formula	space group	case	method	remark	result
Nb$_{2}$CN	Imma, orthorhombic	+1% [100] uniaxial strain	PET-OMat-S (machine-learned potential)	-	elastic strain energy 1.804 meV atom⁻¹; axial stress under uniaxial loading (tensile positive) 4.984 GPa
titanium orthosilicate	P-6m2, hexagonal	+1% [1-100] uniaxial strain	LDA	-	elastic strain energy 0.509 meV atom⁻¹; axial stress under uniaxial loading (tensile positive) 0.795 GPa
ordered InTe$_{0.25}$Se$_{0.25}$S$_{0.5}$	P3m1, trigonal	-3% (0001) biaxial strain	MACE-MPA-0+D3(BJ) (machine-learned potential)	-	elastic strain energy 14.20 meV atom⁻¹; average in-plane stress (tensile positive) -2.697 GPa
ordered In$_{0.75}$Ga$_{0.25}$As	R3m, rhombohedral	+1.6% (0001) biaxial strain	PBEsol	-	elastic strain energy 4.919 meV atom⁻¹; average in-plane stress (tensile positive) 1.793 GPa
ordered InTe$_{0.25}$Se$_{0.5}$S$_{0.25}$	R3m, rhombohedral	-2.25% (0001) biaxial strain	MACE-MPA-0+D3(BJ) (machine-learned potential)	-	elastic strain energy 7.191 meV atom⁻¹; average in-plane stress (tensile positive) -1.771 GPa
ordered TlGaS$_{0.75}$Se$_{1.25}$	P3m1, trigonal	+2% equibiaxial strain in (0001), other strain components zero	PET-MAD-S 1.6+D3(BJ) (machine-learned potential)	-	elastic strain energy 6.178 meV atom⁻¹; average in-plane stress (tensile positive) 1.796 GPa
Ru-Co-Pt-Al compound RuCo$_{2}$PtAl$_{4}$	Cmmm, orthorhombic	-1% (001) biaxial strain	SevenNet-0 (machine-learned potential)	-	elastic strain energy 1.364 meV atom⁻¹; average in-plane stress (tensile positive) -1.653 GPa
Ga2Al3P3As2	R3m	+1.5% uniaxial strain along [0001]	GFN1-xTB (tight binding)	-	elastic strain energy 1.697 meV atom⁻¹; axial stress under uniaxial loading (tensile positive) 1.631 GPa
dolomite CaMgC2O6	R-3	-1.2% biaxial strain in the (0001) plane	r2SCAN+rVV10	-	elastic strain energy 2.241 meV atom⁻¹; average in-plane stress (tensile positive) -2.678 GPa
zirconium dioxide	P4$_{2}$/nmc, tetragonal	-0.8% [100] uniaxial strain	rigid-ion Morse (force field)	doubtful	elastic strain energy 0.769 meV atom⁻¹; axial stress under uniaxial loading (tensile positive) -2.864 GPa
calcium iodide	Pnnm, orthorhombic	+0.8% [010] uniaxial strain	r2SCAN	-	elastic strain energy 0.153 meV atom⁻¹; axial stress under uniaxial loading (tensile positive) 0.147 GPa
Al$_{5}$InN$_{6}$ (aluminum indium nitride)	P-3m1, trigonal	[1-100], [0001] shear strain component = +5.4%	SevenNet-0 (machine-learned potential)	-	elastic strain energy 11.39 meV atom⁻¹; tangential stress 7.441 GPa
ordered HfSSe$_{0.5}$Te$_{0.5}$	-	2D form, under an in-plane biaxial strain of +2.4%	SevenNet-l3i5 (machine-learned potential)	-	elastic strain energy 9.983 meV atom⁻¹; average in-plane stress σ$_{2D}$ (+ tensile, − compressive) 1.575 N/m
ordered Ga$_{0.5}$In$_{0.5}$As$_{0.5}$Sb$_{0.5}$	Pmm2, orthorhombic	+2% [010] uniaxial strain	PBE	-	elastic strain energy 2.553 meV atom⁻¹; axial stress under uniaxial loading (tensile positive) 1.381 GPa
ordered Hf$_{0.75}$Zr$_{0.25}$O$_{2}$	Amm2, orthorhombic	+0.8% (001) biaxial strain	MACE-MPA-0+D3(BJ) (machine-learned potential)	-	elastic strain energy 2.582 meV atom⁻¹; average in-plane stress (tensile positive) 4.545 GPa
Co5Cu3	Fmm2	-1% biaxial strain in the (010) plane	SevenNet-0 (machine-learned potential)	-	elastic strain energy 1.975 meV atom⁻¹; average in-plane stress (tensile positive) -2.827 GPa